| compound | theory | shortest distance across [Å] | interface dipole [eV] |
|---|---|---|---|
| P42/mnm RuO2(110) on I4/mmm Sr3Ti2O7(001) | r²SCAN+rVV10 | 1.85 | 2.09 |
| NdCd(110) grown on InGaSb₂(100) [zincblende (110)] | r²SCAN+rVV10 | 2.91 | -0.69 |